compound & symmetry & system & theory & remark & formation energy [eV] \\
\hline
hexagonal LaCl$_3$ & P6$_3$/m & neutral oxygen interstitial defect (O$_{i}$), 24-atom host supercell, La-rich regime & DFT (r2SCAN) & - & 0.8 \\
orthorhombic CoNiAl$_2$ & Pmma & neutral cobalt on the nickel site (Co$_{Ni}$), 32-atom cell, μ$_i$ = μ$_i$(pure element) & DFT-PBE & doubtful: it includes the strain energy of another functional's geometry & 0.1 \\
tetragonal HfSnO$_4$ & I4$_1$md & neutral hafnium on the tin site (Hf$_{Sn}$), 24-atom cell, μ$_i$ = μ$_i$(pure element) & DFT-PBEsol & - & -5.7 \\
tetragonal Ti$_2$CuAl & P4/mmm & neutral copper on the aluminum site (Cu$_{Al}$), 32-atom cell, μ$_i$ = μ$_i$(pure element) & DFT (r2SCAN) & doubtful: it includes the strain energy of another functional's geometry & 0.8 \\
trigonal In$_5$GaN$_6$ & P3m1 & neutral nitrogen vacancy (V$_{N}$) (site 1 of 6), 36-atom cell, μ$_i$ = μ$_i$(pure element) & PET-OMat-S (machine-learned potential) & - & 1.3 \\
CuPt-type In$_{0.5}$Ga$_{0.5}$As & - & neutral indium vacancy (V$_{In}$), 28-atom cell, μ$_i$ = μ$_i$(pure element) & PET-OMat-S (machine-learned potential) & - & 2.7 \\
trigonal InGa$_4$AlP$_6$ & P3m1 & neutral aluminum on the phosphorus site (Al$_{P}$) (site 2 of 6), 36-atom cell, μ$_i$ = μ$_i$(pure element) & PET-OMat-S (machine-learned potential) & - & 2.4 \\
delta-MoN & P63mc & neutral H interstitial, 32-atom cell, N-rich & SevenNet-l3i5 (machine-learned potential) & - & 1.8 \\
monoclinic Sc$_2$TaNbO$_8$ & P2 & neutral oxygen vacancy (V$_{O}$) (site 3 of 4), 24-atom cell, μ$_i$ = μ$_i$(pure element) & DFT-PBE & - & 6.5 \\
tetragonal Al$_3$As$_2$Sb & I-4m2 & neutral aluminum on the antimony site (Al$_{Sb}$), 30-atom cell, μ$_i$ = μ$_i$(pure element) & PET-OMat-S (machine-learned potential) & - & 2.2 \\
TaTi3Si4 & Pmmm & neutral Si vacancy (site 2 of 2), 32-atom cell, from the pure elements & DFT-PBEsol & doubtful: it includes the strain energy of another functional's geometry & 2.5 \\
rhombohedral Ta$_2$BP & R-3m & neutral oxygen interstitial defect (O$_{i}$), 28-atom cell, μ$_i$ = μ$_i$(pure element) & MACE-MPA-0 (machine-learned potential) & - & -0.4 \\
15R-ZnS & - & neutral zinc vacancy (V$_{Zn}$) (site 5 of 5), 40-atom host supercell, S-rich regime & DFT-PBEsol & - & 2.4 \\
hexagonal NbMoAlC & P-6m2 & neutral niobium vacancy (V$_{Nb}$), 32-atom cell, μ$_i$ = μ$_i$(pure element) & DFT-PBE & - & 3.2 \\
LiPF6 & R-3 & neutral F vacancy, under +3% of biaxial strain in the (0001) plane (on the ordered crystal's own axes), 32-atom cell, from the pure elements & DFT-PBE & - & 4.9 \\
cubic Sn$_3$PbSe$_4$ & Pm-3m & neutral selenium on the lead site (Se$_{Pb}$), 32-atom cell, μ$_i$ = μ$_i$(pure element) & DFT (LDA) & doubtful: it includes the strain energy of another functional's geometry & 2.3 \\
Mg4Se3Te & P3m1 & neutral Te vacancy, 32-atom cell, from the pure elements & PET-OMAD-S (machine-learned potential) & - & 2.8 \\
tetragonal ordered Hf$_{0.5}$Zr$_{0.5}$O$_2$ & I-4m2 & neutral oxygen vacancy (V$_{O}$) (next to 1 Hf and 2 Zr), 30-atom cell, μ$_i$ = μ$_i$(pure element) & MACE-MPA-0+D3(BJ) (machine-learned potential) & - & 6.2 \\
B19′ NiTi & - & neutral titanium vacancy (V$_{Ti}$), Ti-rich chemical potentials, 24 atoms per supercell, biaxial ε$_∥$ = -1.5% in (010) & DFT (r2SCAN) & doubtful: it includes the strain energy of another functional's geometry & 3.2 \\
orthorhombic WRu$_2$IrO$_8$ & Cmmm & neutral oxygen vacancy (V$_{O}$) (next to 2 Ru and 1 W), 24-atom cell, μ$_i$ = μ$_i$(pure element) & DFT-PBE & doubtful: it includes the strain energy of another functional's geometry & 3.9 \\
rhombohedral LiYS$_2$ & R-3m & neutral yttrium self-interstitial (Y$_{i}$), 28-atom cell, μ$_i$ = μ$_i$(pure element) & DFT-PBEsol & - & -0.9 \\
2H-AlP & - & neutral aluminum vacancy (V$_{Al}$), 36-atom host supercell, Al-rich regime & DFT (r2SCAN) & doubtful: the run may have ended in a false, metastable or unconverged electronic or spin state & 5.6 \\
tetragonal Sc$_2$BC$_2$ & I4/mmm & neutral carbon vacancy (V$_{C}$), 25-atom cell, μ$_i$ = μ$_i$(pure element) & DFT-PBEsol & - & 1.7 \\
monoclinic Mg$_2$GeSiN$_4$ & Pc & neutral germanium on the silicon site (Ge$_{Si}$), 32-atom cell, μ$_i$ = μ$_i$(pure element) & DFT-PBE & - & 2.4 \\